Simulation summary

formula & symmetry & theory & formation energy [eV per atom] \\
\hline
In1 Sc2 Tc1 & No. 123 & r2SCAN meta-GGA & -0.45 \\